When a neutral O vacancy (site 3 of 3) in Mn4SnO8 in C2/m (26-atom cell) is calculated with DFT (PBEsol) (remark: not the ground state), the total magnetization of the cell is 32 μB and the max. atomic spin moment ms is 3.592 μB.

When SrMg2V2O8 in R3m, No. 160 is calculated with DFT (PBEsol), the ⟨ε∞⟩ is 4.022, the zero-frequency electronic refractive index (directional average) is 2.006 and the birefringence Δn (ne − no) is -0.009.

When neutral interstitial Sc (Sc_i) in MgSc2Br6 in C2/m, No. 12 (27-atom host supercell, chemical potentials taken from the elemental phases) is calculated with r²SCAN-L (remark: doubtful: it includes the strain energy of another functional's geometry), the formation energy is 1.73 eV.

We ran HSE06 hybrid DFT on neutral interstitial N (N_i) in CrWN2 in Cm, No. 8 (32-atom host supercell, chemical potentials taken from the elemental phases) (remark: doubtful: it includes the strain energy of another functional's geometry) and found that its formation energy is 4.47 eV.

We ran MEAM (force field) on a (001)-oriented surface of Ni5Cu4 in I4/mmm, No. 139 (5.2 Å thick layer) and found that its γ_surf is 1.62 J/m².

We ran r2SCAN meta-GGA on NbCoP in Pnma and found that its computed band-gap energy is 0.00 eV.

When a neutral La vacancy in MgLaAu4Zn2 in R-3m (32-atom cell, from the pure elements) is calculated with r2SCAN meta-GGA, the formation energy is 4.43 eV.

We ran DFT (PBEsol) on Cu3ScIn2O6 in C2/m, No. 12 and found that its conduction-band effective mass is 0.63 mₑ.

When a (110)-oriented film of Co2Pt2NiAl (~8 Å thick, outermost Al replaced by Cu) is calculated with HSE06 hybrid DFT, the net spin moment is 0.96 μB per atom.

We ran r²SCAN+SOC on MgHgF2 in R-3m, No. 166 and found that its D(E) averaged from about 0.4 eV below to about 0.4 eV above EF is 0.068 states/eV per atom.

When vanadium replacing Hf in Hf3ZrC2 in R-3m, No. 166 (sublattice concentration 1/12) is calculated with r2SCAN meta-GGA, the energy of substitution is 0.94 eV.

We ran vdW-DF2 on Al substituting for Ga in Mg5GaSn in P4/mmm (1 in 8) (remark: doubtful) and found that its D(E) averaged from about 0.4 eV below to about 0.4 eV above EF is 0.289 states/eV per atom.

When a (001)-oriented surface of FeCo4Ni7 in P-1, No. 2 (18.0 Å thick layer) is calculated with HSE06 hybrid DFT, the WF is 4.33 eV.

We ran r2SCAN meta-GGA on a (110)-oriented film of HfAu2Zn (~9 Å thick, outermost Hf replaced by Zr) and found that its D(E) averaged from about 0.2 eV below to about 0.2 eV above EF is 0.580 states/eV per atom.

When the (10-10) surface of Cs2LiCrBr6 in P-3m1 (19.3 Å film) is calculated with mBEEF, the net spin moment is 0.30 μB per atom.

We ran DD-RSH-CAM on Ga5AlP3Sb3 in Pmm2, No. 25 and found that its computed max. energy gap near EF is 0.905 eV and its computed HOMO-LUMO energy gap ΔEHL is 0.905 eV.